{"formula": "Bi₂Cl₃FeO₇Se₂", "sg": "P2₁/m, #11", "xc": "r2SCAN+U+rVV10 and HSE06", "ion-clamped dielectric constant": 4.66, "lattice contribution to the permittivity ε_latt": 17.9, "optical index n": 2.16, "Δn": 0.097, "below-bandgap Fresnel reflectance": 0.135, "electronic polarizability volume [Å³ per formula unit]": 32.7}
{"formula": "L12 Co₃Ta", "xc": "r2SCAN", "√⟨u²⟩ per Cartesian component for Ta at 298 K [Å]": 0.057, "√⟨u²⟩ per Cartesian component for Co at 298 K [Å]": 0.061}